First-principles data

Crystal  Space group  System  experimental value  Method  Formation enthalpy [eV atom⁻¹]
CoSc4Cl5  C2/m  -  -  r2SCAN  -1.74
Li2CuN  No. 194  -  -  HSE06  -0.29
Zn3Ga2Te6  No. 5  -  -  r2SCAN  -0.49
CeTa2O6  No. 51  -  -  PBE  -2.97
Mn(OH)3  No. 9  -  Mn(OH)3 (amorphous): formation enthalpy = -212 kcal/mol (298 K)  r2SCAN+rVV10  -1.42
CsYZnSe3  Cmcm  -  -  r2SCAN  -1.67
MoAl3  No. 12  -  -  r2SCAN  -0.35
FeVSb2O8  Pmm2  -  -  r2SCAN+U  -1.89
Cs5AgBi2  No. 194  treated as non-magnetic  -  PBE  -0.35
Ba3Tm4O9  R32  -  -  PBE  -3.23
K2PdS2  Immm  -  -  r2SCAN  -1.08
SrCo2OsO6  No. 163  -  -  r2SCAN+U  -1.65
Cs3Au3Sb2  R-3m  -  -  r2SCAN+rVV10  -0.55
CsLaHf2S6  No. 12  -  -  r2SCAN  -1.97
KLiFe2O4  No. 7  -  -  r2SCAN  -1.83
ScMgPt  No. 62  -  -  r2SCAN  -0.95